Calculated properties

Fe2Co [Cmmm]; EAM (force field); volume 11.5 Å³/atom
MgPb2SSe2 [P-3m1]; PBE; incompressibility 53 GPa
Cd6S4SeTe [P3m1]; PET-OMat-S (machine-learned potential); incompressibility 48 GPa
CdHg4Te5 [Imm2]; Stillinger-Weber (force field); incompressibility 42 GPa
Bi4Ga4CdNi [C222]; vdW-DF-cx; electronic DOS in a window of about ±0.2 eV centered on the Fermi energy 0.514 states/eV per atom
SnZrSr2O6 [P4/mmm]; PBEsol; calculated electronic band gap 3.62 eV
cadmium aluminum oxide (CdAl2O4) [R3m]; PBEsol; electron effective mass 0.31 m_0
TiSSe [P-3m1]; PBE+D3(BJ); electronic DOS in a window of about ±0.2 eV centered on the Fermi energy 0.277 states/eV per atom; G_Hill 33.53 GPa; Young's modulus E in the Hill approximation 80.48 GPa; C11 131.5 GPa; C12 26.24 GPa; C13 14.59 GPa
VNbCP [P-6m2], -2.4% biaxial strain in the (10-10) plane, other dimensions held; PBE; electronic DOS in a window of about ±0.2 eV centered on the Fermi energy 0.362 states/eV per atom; total energy per atom referenced to zero strain 25.63 meV atom⁻¹; average in-plane stress (σxx + σyy)/2 (tensile > 0) -14.69 GPa
RuScSr2O6 [R-3]; AM05; calculated electronic band gap 0.00 eV
TiScO3 [Pm-3m], pressure: 4 GPa; PET-OMat-S (machine-learned potential); volume 11.2 Å³/atom
Lu2InGaSe6 [P-6m2], at 1.5 GPa; PBEsol; relative volume change -2.229 %
PtNa2C2 [P-3m1]; PET-OMat-S (machine-learned potential); volume 18.7 Å³/atom
Li2GeMoO6 [R-3], pressure: 4 GPa; optB88-vdW (remark: doubtful); electron effective mass 1.57 m_0
PbSnCs2Cl3Br3 [Pm]; SevenNet-l3i5+D3(BJ) (machine-learned potential); volume 36.5 Å³/atom
ordered SnS0.25Se0.25Te0.5 [P2/m], -1.5% isotropic strain within the (001) plane; PET-OMAD-S (machine-learned potential); total energy per atom referenced to zero strain 1.670 meV atom⁻¹; average in-plane stress (σxx + σyy)/2 (tensile > 0) -0.700 GPa